hydroxylated monoclinic ZrO2 (-111) facet with 4.5 μ-OH groups per nm², surface Zr atom (bonded to 6 O, and to Cl of the adsorbate; 1.5 Å below the adsorbate-free surface's top heavy atom; one of 2 alike) beside intact adsorbed MoOCl4, adsorption density 0.75 nm⁻²
functional: PBEsol ΔSCF on r2SCAN+rVV10 geometries
remark: its lab check passed, but had no case like this; a bond of the surface opens; less sure for a transition metal in a compound
Zr 3d5/2 chemical shift referenced to the substrate's own Zr 3d5/2 line: 0.07 eV